Ir on Zr's site in amorphous Zr41Si11N48 (mean over sites) was studied in RPBE on r2SCAN geometries (remark: not checked against measurements; a learned potential made the glass; some hops don't start from their lowest state; other atoms move most in some hops; sites were chosen for an easy hop of the host's atom), where its migration energy for exchange with a neighbouring Zr vacancy equals 1.53 eV.